DFT results

* Mg4NiGa in I4/mcm: r2SCAN meta-GGA ħω_p (intraband, unscreened) 5.58 eV, minimum unscreened plasma energy over polarizations 5.19 eV, lowest volume plasmon energy E$_{p}$ 12.44 eV, plasmonic quality factor −ε$_{1}$/ε$_{2}$ at 633 nm 0.82, solar absorptance α$_{s}$ (opaque) 27 %, visible light transmittance of a 10 nm film 23 %
* Sc3Zn3O in Fd-3m: r2SCAN meta-GGA ħω_p (intraband, unscreened) 1.67 eV, lowest volume plasmon energy E$_{p}$ 13.19 eV, plasmonic quality factor −ε$_{1}$/ε$_{2}$ at 633 nm 0.29, solar absorptance α$_{s}$ (opaque) 46 %, visible light transmittance of a 10 nm film 35 %, ⟨ε$_{2}$^inter⟩ (800–2500 nm) 35